We ran optB88-vdW on Ti6Ir7Al16 (Fm-3m) (remark: doubtful) and found that its density of states within about 0.4 eV of the Fermi level is 0.522 states/eV per atom.